Calculated properties

crystal & symmetry & theory & result \\
\hline
InAuO & Cmme & PBE+D3 & calculated band gap 0.0 eV \\
Pb2SnGe & P-4m2 & PBEsol & volume 35 Å³/atom \\